Simulation summary

AlY₂Zn₂, film, in (100) orientation,, about 10 Å thick (on the ordered crystal's own axes); GGA-PBEsol; work function: 3.08 eV